Simulation summary

According to CCSD(T) with measured sublimation enthalpies and rev-vdW-DF2's formation energy of the solid, ScI₃(g) + 5/6 Si₃H₈(g) → ScSi(s) + 3/2 SiI₂(g) + 10/3 H₂(g) has a reaction enthalpy at 298 K of 2.02 eV.